Calculated properties

Compound  Symmetry  System  Method  Remark  Result
Hf₂ZrCo  Cmc2₁  -  PBEsol  -  volume 18.6 Å³ per atom
2H-LiTaS₂  -  -  r2SCAN  -  volume 15.6 Å³ per atom
V4ZrS10  P-3m1  -  rev-vdW-DF2  -  formation energy -1.10 eV per atom
rubidium manganese trichloride  Pm-3m  -  HSE06  -  magnetic moment 0.00 μB per atom
Ag₉Zn₂  C2/m  -  r2SCAN  -  formation energy -0.01 eV per atom
CeIrGa₃  I4mm  -  SevenNet-0 (machine-learned potential)  doubtful: it relaxed to a cell whose proportions differ from the given one's by over 8%  volume 19.7 Å³ per atom
PbH₃Cl  Cmc2₁  -  PET-OMat-S+D3(BJ) (machine-learned potential)  -  lowest optical phonon at the zone centre (negative if imaginary) 24.23 cm⁻¹
ZnSnS₃  R-3  -  r2SCAN+D3(BJ)  -  lattice constant a 6.358 Å; lattice constant c 18.17 Å; density 4.391 g/cm³; mean distance to the nearest neighbour 2.321 Å
SrScFe₄Ge₄  C2/m  -  PBEsol  -  density of states within about 0.2 eV of the Fermi level 0.981 states/eV per atom; spin polarisation near the Fermi level -52.47 %; largest spin moment on one atom 1.220 μB
Tl₂AuI₃Br₂  P-1  -  PBEsol  doubtful: the gap is so narrow that the bands may be inverted  electron effective mass 0.10 electron masses
NiAs-type beryllium telluride  -  pressurized to 5 GPa  WC  -  volume 17.7 Å³ per atom
VSe  Cmcm  -  HSE06  -  computed band gap 2.25 eV